1. θ-Al2O3 in C2/m, aluminum vacancy, charge -2, spin 1/2, on the Al site with 4 O at a mean 1.77 Å, about Cs symmetry, nucleus: Al with 4 O at 1.75 to 1.77 Å, 4.31 Å from the atom with the most spin, mean of 2 alike: DD-PBE0 on HSE06 geometries (remark: the sign means little, as η is near 1) ²⁷Al C_Q 5.54 MHz
2. wurtzite AlN in P63mc, interstitial O, charge -1, spin 1/2, about Cs symmetry, nucleus: Al with 4 N at 1.91 to 1.96 Å and 1 O at 1.95 Å, 1.91 Å from the atom with the most spin, mean of 2 alike: PBEsol on HSE06 geometries (remark: this charge is never the stable one) ²⁷Al C_Q -5.52 MHz, local spin population from Voronoi analysis 0.001 electrons